Ca$_4$PBiBrCl [P2/m] by SevenNet-0+D3(BJ) (machine-learned potential) (remark: doubtful: the cell and its end members may not have kept one structure) → energy of mixing from Ca4PBiBr2 and Ca4PBiCl2 in the P2/m structure 15.35 meV/atom